dissociation of an isolated WH₂Cl₃ molecule into WHCl₃ and H⁻ upon capture of a free electron; PBE0-D3(BJ)//ωB97X-D3(BJ) (remark: not checked against measurements; a structure keeps a stray imaginary mode); thermochemical threshold energy at 0 K: 1.55 eV
cubic boron phosphide, Li interstitial, charge state +1, free-carrier scattering neglected, defect concentration 1 × 10²⁰ cm⁻³, T = 300 K, RTA; PBEsol (partly with r2SCAN force constants) + T-matrix and Boltzmann transport (remark: the same calculation in r2SCAN missed its lab check on dopants that give free carriers); phonon frequency (below which 50% of the heat is carried): 4.7 THz; phonon mean free path (below which 50% of the heat is carried): 770 nm
Hf₀.₅Zr₀.₅O₂ (Pca2₁), (111) thin film, in-plane biaxial strain -3%, one Hf₁₆Zr₁₆O₆₄ quasirandom supercell, homogeneous ferroelectric switching along the polar/spacer layer-exchange path; DFT-PBEsol (remark: the same calculation in r2SCAN+rVV10 missed its lab check; real films switch at far lower fields); intrinsic coercive field from the path's steepest slope (forward): 12.2 MV/cm; intrinsic coercive field from the path's steepest slope (backward): 12.2 MV/cm
the gas-phase dissociative electron attachment e⁻ + SnMeI3 → SnMeI2 + I⁻; PBE0-D3(BJ)//ωB97X-D3(BJ) (remark: not checked against measurements); thermochemical threshold energy at 0 K: -0.43 eV
elementary step CH₂C* + * → CHC* + H* on θ-CuAl₂(001) with Al termination; r2SCAN+rVV10//rev-vdW-DF2 (remark: the same calculation in rev-vdW-DF2 missed its lab check); activation barrier from the adsorbed reactant: 1.61 eV
stepped Si(001)-(2×1) with rebonded SB steps, H-terminated except at the reaction site, reaction Si2H5* + H* → SiH2* + SiH4(g) (elimination from an adsorbed fragment; the group's SiH3 leaves with the other site's H) at two neighbouring rebonded atoms at a step's foot (Si-Si2H5 and Si-H), slab model with a 4.73 nm² lateral cell; r2SCAN+rVV10; zero-point correction to the activation barrier: -0.03 eV; zero-point correction to the reaction energy (to the separated products): -0.04 eV
orthorhombic LaPtSi₂ in Cmcm, after r2SCAN structural relaxation, unit cell with c < a < b; LAK + Boltzmann transport with a constant mean free path (remark: the same calculation in r2SCAN missed its lab check; so anisotropic that a polycrystal's value can lie far from the mean); ordinary weak-field Hall coefficient at 295 K (negative if electron-like) (field along a): 4.62 ×10⁻¹⁰ m³/C; ordinary weak-field Hall coefficient at 295 K (negative if electron-like) (field along b): 2.07 ×10⁻¹⁰ m³/C; ordinary weak-field Hall coefficient at 295 K (negative if electron-like) (field along c): 3.80 ×10⁻¹⁰ m³/C; ordinary weak-field Hall coefficient at 295 K (negative if electron-like) (averaged over directions): 3.50 ×10⁻¹⁰ m³/C
the gas-phase dissociative ionization e⁻ + InMe(PH3) → In(PH3) + CH3⁺ + 2 e⁻; r2SCAN-D4//ωB97X-D3(BJ) (remark: not checked against measurements); thermochemical threshold energy at 0 K: 12.14 eV